Calculations on BiO<sub>9</sub>V<sub>3</sub> (C222<sub>1</sub>, No. 20) with r2SCAN meta-GGA yield a magnetic moment of 0.00 μB per atom.
With r2SCAN meta-GGA, we obtain for AgAuZn<sub>2</sub> (I-4m2, No. 119) an rms group velocity of electrons at the Fermi energy of 13.54 10⁵ m/s, an ω<sub>p</sub>,a of 8.50 eV, a plasma frequency along the b axis of 8.50 eV and a plasma frequency along the c axis of 5.50 eV.
Calculations on Cu<sub>3</sub>Hf<sub>2</sub>LiO<sub>6</sub> (C2/m, No. 12) with r2SCAN+U yield a density of 7.01 g/cm³ and a decomposition energy ΔE<sub>d</sub> (compound minus competing phases) of 46 meV atom⁻¹.
Calculations on Ru<sub>5</sub>SbTi<sub>5</sub> (P3m1, No. 156) with r2SCAN+rVV10 yield a density of 8.40 g/cm³, a decomposition energy ΔE<sub>d</sub> (compound minus competing phases) of 67 meV atom⁻¹, an E<sub>coh</sub> of 6.25 eV/atom and a DOS at E<sub>F</sub> of 0.38 per eV per atom.
With r2SCAN+D4, we obtain for Mo<sub>4</sub>P<sub>3</sub>Te<sub>2</sub> (R3m, No. 160) a mean atomic volume of 17.8 Å^3/atom.
With Boltzmann equation in r2SCAN, we obtain for CuHg2GaTe4 (I-42m) (temperature: 300) (remark: without scattering by electrons) an orientationally averaged κ<sub>lat</sub> at 300 K from r2SCAN of 1.54 W m-1 K-1, a worst-direction phonon thermal conductivity k<sub>ph</sub> at 300 K (Boltzmann transport, r2SCAN) of 1.12 W m-1 K-1 and a max-to-min anisotropy ratio of the phonon thermal conductivity at 300 K from r²SCAN BTE calculations of 1.55.
Calculations on In3Ga3TeSe5Cl6 (P-1) with HSE06 hybrid DFT yield a magnetic moment of 0.00 μB per atom.
With r2SCAN meta-GGA, we obtain for AlO<sub>6</sub>Sc<sub>3</sub> (R-3, No. 148) a bulk modulus B of 194 GPa.
Calculations on Hg<sub>2</sub>O<sub>16</sub>SSm<sub>2</sub>W<sub>3</sub> (P1, No. 1) with HSE06 hybrid DFT (remark: 4f levels left out) yield a calculated smallest direct gap of 4.27 eV and a calculated electronic band gap E<sub>g</sub> with SOC included of 3.90 eV.
Calculations on monoclinic LiVO3 (C2/c) with r2SCAN+rVV10 yield a mean atomic volume of 11.4 Å^3/atom.
Calculations on Nb<sub>4</sub>Ti (I4/m, No. 87) with anisotropic Eliashberg theory in PBEsol yield an anisotropic Eliashberg T<sub>c</sub> of 18.4 K.
Calculations on Ge<sub>2</sub>Se<sub>3</sub>Sn (P3m1, No. 156) with r2SCAN+rVV10 yield a magnetic moment of 0.00 μB per atom.
With r2SCAN+rVV10, we obtain for GeLiMg<sub>3</sub>Pd<sub>3</sub>Sb<sub>2</sub> (Imm2, No. 44) a polarization contrast in reflectance at 633 nm of 3 points and a color coordinate difference a* − b* of 54.
Calculations on a (10-10)-oriented AsKMgO<sub>4</sub> surface (P6<sub>3</sub>, No. 173) with r2SCAN meta-GGA yield a specific surface energy of 0.81 J/m2.
Calculations on LuHO (lutetium oxyhydride) (Pnma, No. 62) with DD-r2SCANH with spin-orbit coupling yield a DD-r²SCANH E<sub>g</sub>(min. direct) − E<sub>g</sub>(fundamental) of 0.68 eV.
With r2SCAN+rVV10, we obtain for InLi<sub>2</sub>Nb<sub>2</sub>Rh<sub>2</sub>Tl (P-4m2, No. 115) a density of 9.56 g/cm³, a decomposition energy ΔE<sub>d</sub> (compound minus competing phases) of 58 meV atom⁻¹ and an E<sub>coh</sub> of 4.51 eV/atom.